r²SCAN+rVV10 run on Cu2SnPS4F (space group P21, monoclinic) finished: density ρ = 3.86 g cm⁻³, energy above the lowest-energy combination of other phases = 93 meV per atom, energy of cohesion = 3.82 eV atom⁻¹